r²SCAN-L gives orthorhombic AlIn3N2As2 (space group Pmm2, no. 25) (in the In3AlN2P2 lattice) a density of states within about 0.2 eV of the Fermi level of 0.126 states/eV per atom.
TPSS gives tetragonal YO2 (space group I4_1/amd, no. 141) a density of states within about 0.2 eV of the Fermi level of 2.147 states/eV per atom.
DFT-PBEsol gives cubic CdPd2Sc (space group Fm-3m, no. 225) a density of states within about 0.2 eV of the Fermi level of 0.577 states/eV per atom, a mean Fermi velocity of 6.256 10⁵ m/s, a shear modulus (Hill average) of 20.60 GPa, a Young's modulus (Hill average) of 58.76 GPa, an elastic constant C11 of 133.8 GPa and an elastic constant C12 of 131.8 GPa.
DFT-r2SCAN predicts that trigonal WRhBaO6 (space group P312, no. 149) has a density of states within about 0.2 eV of the Fermi level of 0.358 states/eV per atom, a spin polarisation near the Fermi level of -99.65 % and a largest spin moment on one atom of 0.610 μB.